Computed values

Sr3Pd2Sn7 (Cmmm) was studied in r2SCAN meta-GGA, where its bulk modulus equals 56 GPa.
Rb3LiNp3S8 (R-3m) was studied in r2SCAN+rVV10, where its largest magnetic moment from the spin density integrated over an atomic sphere equals 2.92 μB.
Experimentally, La2S3 (Pnma) has a density of 5 g/cm³ (orthorhombic). Experimentally, La2S3 (phase not stated) has a cohesive energy of 6.04 eV per atom (heats of formation). alpha-La2S3 was studied in r2SCAN+rVV10, where its energy above hull (E_hull) equals 6 meV per atom, its cohesive energy of the solid equals 6.07 eV per atom and its crystallographic density Dx equals 4.96 g/cm³.
Within r2SCAN+rVV10, As2TeSe6 (C2/m) is found to have a Drude plasma energy ħΩ_p of 3.71 eV, a root mean square (RMS) electron velocity on the Fermi surface of 5.52 ×10⁵ m/s, a ρ0 × λ of 20.3 ×10⁻¹⁶ Ω m², a minimum plasma frequency of 3.13 eV, a maximum plasma frequency of 3.99 eV and a resistivity scaling figure of merit ρλ for the best axis of 18.0 ×10⁻¹⁶ Ω m².
cubic RuKBr6 (F-43m, cubic) was studied in r2SCAN+rVV10, where its Ru NQCC (absolute value) equals 0.150 MHz, its maximum ruthenium nuclear quadrupole resonance (NQR) frequency equals 0.045 MHz, its electric field gradient (EFG) Vzz at bromine nuclei equals 40.2 ×10²¹ V/m², its (Vxx − Vyy)/Vzz at the Br site equals 0.11, its Br NQCC (absolute value) equals 300 MHz and its maximum bromine nuclear quadrupole resonance (NQR) frequency equals 150 MHz.
Within r2SCAN+rVV10, CH2N5Rb (Pnma) is found to have a CBM effective mass of 9.40 mₑ.
Within r2SCAN meta-GGA, cubic BiAu4Ba (F-43m, cubic) is found to have an ε2^inter(3 eV) of 9.0 and an ε2^inter(5 eV) of 6.2.
HfRuB4 (Cmmm) was studied in r2SCAN meta-GGA, where its Ru NQCC (absolute value) equals 9.78 MHz and its maximum ruthenium nuclear quadrupole resonance (NQR) frequency equals 2.76 MHz.